DFT results

| Formula | Symmetry | Theory | Result |
|---|---|---|---|
| Ta10Ge6C | P-31m | r2SCAN | minimum Ta–C interatomic distance 2.24 Å; Ta–Ta nearest-neighbor distance 2.64 Å; minimum Ta–Ge interatomic distance 2.65 Å |
| LiCu6Al | P-6m2, no. 187 | r2SCAN | Cu–Cu nearest-neighbor distance 2.53 Å; minimum Cu–Al interatomic distance 2.55 Å; minimum Li–Cu interatomic distance 2.55 Å |
| MgMnVS4 | Imm2, no. 44 | r2SCAN | minimum V–S interatomic distance 2.39 Å; minimum Mg–S interatomic distance 2.41 Å; minimum Mn–S interatomic distance 2.44 Å |
| HoAu4 | I4/m, no. 87 | r2SCAN | Au–Au nearest-neighbor distance 2.97 Å; minimum Ho–Au interatomic distance 2.98 Å |